{"formula": "a-SiO2 with an OH site density of 4.1 sites/nm²", "case": "reaction O-H* + HfI4 → O-HfI3* + HI at a full inhibitor layer of (dimethylamino)trimethylsilane (bound by SiMe3(NMe2) + H* → SiC3H9* + C2H7N; 2.8 per nm²), less one molecule per cell,, in-plane cell area 1.45 nm², pressure of the gas 10 Pa", "xc": "transition-state theory on rev-vdW-DF2//r²SCAN+rVV10", "remark": "not checked against measurements; one patch of a glass that a learned potential made; the slab has a lower form; with estimated vibrations", "Arrhenius activation energy referenced to the adsorbed state at 250 °C [eV]": 0.62, "decadic logarithm of the rate coefficient in s⁻¹ for reaction out of the adsorbed state at 250 °C": 7.2, "log10(k_rev/s⁻¹) at 250 °C": 8.8, "log10 of the reaction probability at 250 °C": -6.0}